First-principles data

Calculations on interstitial O near the interface of GeO2 on Ge(001) (1.2 Å into the Ge from interface 1, bonded to 2 Ge at charge 0, bonded to 2 Ge at charge -2) with HSE06 (remark: one site in one model; one charge is only metastable; the defect moves or rebonds away from this site; not converged with the cell's size; this method missed its lab check; includes rebonding) yield a total mass-weighted displacement, 0/-2 of 12.7 amu^½ Å.
Calculations on one impact of a neutral 15 eV Ar atom on pristine GaN(10-10) (normal incidence, impact line 1.79 Å from a top N atom and 1.80 Å from a Ga atom 0.3 Å below the top, slab at 0 K, at peak force on the projectile) with RPBE on r2SCAN geometries (remark: not checked against measurements; one trajectory, not a mean) yield an E<sub>pot</sub> − E<sub>pot</sub>(slab at rest, projectile at ∞) of 10.92 eV.
With HSE06 on r2SCAN geometries, we obtain for a Ga atom (bonded to 4 O; 3.60 Å from the defect) at an O vacancy holding two H (charge 0; as two H on metals; the missing O was bonded to 1 In, 1 Ga and 1 Zn; nearest metals Ga at 1.7 Å, Zn at 2.1 Å, In at 2.3 Å, Ga at 3.3 Å and Ga at 3.7 Å) in amorphous mixed oxide of indium, gallium and zinc in the atomic proportions 1:4:1 (remark: such values missed their lab check; a learned potential made the glass) a ⁷¹Ga quadrupolar coupling constant C_Q of -15.6 MHz.
Calculations on an F atom (in F4W; bonded to W, and to Zr of the surface; F-W 2.18 Å, F-surface Zr 2.10 Å) of the adsorbed product of the step WF5* → WF4* + F* (earlier: WF6 dissociates at its bond to F) on clean m-ZrO<sub>2</sub>(-111) (surface coverage 0.75 nm⁻²) with r2SCAN ΔSCF on r2SCAN+rVV10 geometries (remark: not checked against measurements; the product may have lower forms) yield a F 1s binding energy shift relative to F bonded to W in gas-phase WF<sub>6</sub> of -3.62 eV, a F 1s BE shift, initial-state part (reference: F bonded to W in gas-phase WF<sub>6</sub>) of -2.39 eV and a core-hole screening part of the F 1s CLS relative to F bonded to W in an isolated WF<sub>6</sub> molecule of -1.23 eV.